Simulation summary

compound & space group & system & measured & functional & remark & max. atomic spin moment ms [μ_B] \\
\hline
orthorhombic FeNi₅Pd₂ & Pbam & neutral iron vacancy defect, 32-site supercell & - & HSE06 & - & 3.592 \\
monoclinic Co₅FeMn₂Ni₁₂ & Pm & - & - & HSE06 & - & 3.933 \\
MoTlOI4 & C2 & sheet, 1 layer & - & TASK & not the ground state & 1.033 \\
trigonal I₆Mg₂Mn & P-31m & ultrathin sheet, layer count 1 & - & HSE06 & - & 4.541 \\
monoclinic F₆MgMo & C2/m & ultrathin sheet, layer count 1 & - & rVV10 & - & 1.690 \\
orthorhombic Co₃Pt₅ & Cmmm & neutral cobalt vacancy defect (next to 2 Co and 10 Pt), 32-site supercell & - & r²SCAN & - & 2.287 \\
wadsleyite (Mg₂O₄Si) & - & substitutional niobium on the silicon site, substitution level 1/4 & - & HSE06 & doubtful: two programs disagree under PBEsol & 0.731 \\
rhombohedral AgO₆RuSr₂ & R3 & - & - & optPBE-vdW & - & 0.824 \\
MnGa2S2Se2 & P1 & - & - & r2SCAN+rVV10 & - & 4.400 \\
rhombohedral Cl₆MoNa & R-3 & - & - & HSE06 & - & 0.880 \\
MgLa2FeSeS5 & P1 & - & - & HSE06 & - & 2.462 \\
trigonal Dy₂O₂S & P-3m1 & - & ordered moment = 8 μB (for Dy, saturation moment, Mössbauer spectroscopy) & HISS & - & 4.925 \\